Simulation summary

Crystal  Case  Method  Remark  Result
amorphous InGaZnO4 (cooled at 270 K/ps)  O atom (bonded to 4 Zn; 2.83 Å from the defect) at an O vacancy holding one H (charge -1; as H on metal; the missing O was bonded to 1 In, 1 Ga and 2 Zn; nearest metals Ga at 1.9 Å, Zn at 2.1 Å, In at 2.3 Å, Ga at 2.4 Å and Zn at 2.5 Å)  DFT (r2SCAN)  such values missed their lab check; a learned potential made the glass; metals trap two of the electrons, and in HSE06 such forms are almost never as stable as charge +1  ¹⁷O quadrupolar coupling constant C_Q -1.93 MHz; EFG asymmetry parameter η 0.67
amorphous indium gallium zinc oxide with an atomic ratio of In:Ga:Zn = 1:3:6  O atom (bonded to 1 Ga and 3 Zn; to 1 Ga and 2 Zn without the defect; 3.78 Å from the defect) at an O vacancy holding one H (charge -1; as H on metal; the missing O was bonded to 2 Ga and 1 Zn; nearest metals Ga at 1.8 Å, Zn at 2.0 Å, Ga at 2.4 Å, Zn at 2.5 Å and Zn at 3.1 Å)  DFT (r2SCAN)  such values missed their lab check; a learned potential made the glass; it may ionize in a larger cell; metals trap two of the electrons, and in HSE06 such forms are almost never as stable as charge +1; the sign means little, as η is near 1  ¹⁷O quadrupolar coupling constant C_Q -2.42 MHz; EFG asymmetry parameter η 0.99
amorphous In-Ga-Zn oxide (In:Ga:Zn = 5:1:6)  O atom (bonded to 4 Zn; 3.01 Å from the defect) at interstitial H (charge -1; as a hydroxyl; nearest metals In at 2.6 Å, Zn at 2.6 Å, In at 2.7 Å, Zn at 2.7 Å and In at 2.8 Å)  HSE06 on r2SCAN geometries  such values missed their lab check; a learned potential made the glass; the structure isn't a minimum in HSE06; it may ionize in a larger cell; metals trap two of the electrons, and in HSE06 such forms are almost never as stable as charge +1  ¹⁷O quadrupolar coupling constant C_Q -2.66 MHz
amorphous In$_2$O$_3$  O atom (bonded to 4 In; to 3 In without the defect; 3.17 Å from the defect) at interstitial H (charge -1; as a hydroxyl; nearest metals In at 2.7 Å, In at 2.9 Å, In at 2.9 Å, In at 3.0 Å and In at 3.2 Å)  DFT (r2SCAN)  such values missed their lab check; a learned potential made the glass; the structure isn't a minimum in HSE06; it may ionize in a larger cell; metals trap two of the electrons, and in HSE06 such forms are almost never as stable as charge +1; includes a lasting rearrangement of the glass; the sign means little, as η is near 1  ¹⁷O quadrupolar coupling constant C_Q 3.19 MHz; EFG asymmetry parameter η 0.97
amorphous In-Ga-Zn oxide (In:Ga:Zn = 2:1:1)  O atom (bonded to 1 In, 1 Ga and 1 Zn; 3.10 Å from the defect) at an O vacancy holding one H (charge -1; as H on metal; the missing O was bonded to 3 In and 1 Zn; nearest metals Zn at 1.9 Å, In at 2.2 Å, In at 2.2 Å, In at 2.8 Å and Zn at 3.5 Å)  DFT (r2SCAN)  such values missed their lab check; a learned potential made the glass; it may ionize in a larger cell; metals trap two of the electrons, and in HSE06 such forms are almost never as stable as charge +1  ¹⁷O quadrupolar coupling constant C_Q 6.09 MHz; EFG asymmetry parameter η 0.12
amorphous ternary oxide containing gallium and zinc in a mole ratio of 1 to 5  O atom (bonded to 4 Zn; 3.90 Å from the defect) at an O vacancy (charge +2; the missing O was bonded to 4 Zn; nearest metals Zn at 2.1 Å, Zn at 2.3 Å, Zn at 2.3 Å, Zn at 2.4 Å and Zn at 2.9 Å)  HSE06 on r2SCAN geometries  such values missed their lab check; a learned potential made the glass  ¹⁷O quadrupolar coupling constant C_Q -1.91 MHz
amorphous In-Ga-Zn oxide (In:Ga:Zn = 3:1:2)  O atom (bonded to 1 In, 1 Ga and 2 Zn; 3.56 Å from the defect) at interstitial H (charge -1; as a hydroxyl; nearest metals Ga at 2.4 Å, In at 2.6 Å, Zn at 2.7 Å, In at 2.7 Å and In at 2.9 Å)  LAK on r2SCAN geometries  such values missed their lab check; a learned potential made the glass; metals trap two of the electrons, and in HSE06 such forms are almost never as stable as charge +1; includes a lasting rearrangement of the glass  ¹⁷O quadrupolar coupling constant C_Q -2.07 MHz
amorphous indium gallium zinc oxide with an atomic ratio of In:Ga:Zn = 1:4:1  O atom (bonded to 2 Ga and 1 Zn; 3.28 Å from the defect) (the lower in coupling of 2 such) at interstitial H (charge -1; as a hydroxyl; nearest metals Ga at 2.4 Å, Zn at 2.5 Å, Zn at 2.5 Å, Ga at 2.8 Å and In at 3.0 Å)  HSE06 on r2SCAN geometries  such values missed their lab check; a learned potential made the glass; it may ionize in a larger cell; metals trap two of the electrons, and in HSE06 such forms are almost never as stable as charge +1; the sign means little, as η is near 1  ¹⁷O quadrupolar coupling constant C_Q -4.56 MHz